| crystal | case | theory | remark | average O 1s XPS binding-energy shift (initial-state approximation, referenced to the same atoms without the defect) [eV] |
|---|---|---|---|---|
| reduced-density amorphous InGaZnO4 (ρ = 5.53 g cm⁻³) | 9 O atoms (those within 4 Å of the defect) at interstitial H (charge -1; as H on metal; nearest metals Zn at 1.6 Å, In at 2.0 Å, Zn at 3.2 Å, Zn at 3.3 Å and In at 3.7 Å) | DFT (r2SCAN) | not checked against measurements; a learned potential made the glass; usually not the lowest form at this charge; without the cell's charged background, about 0.2 eV higher per unit of positive charge | -0.23 |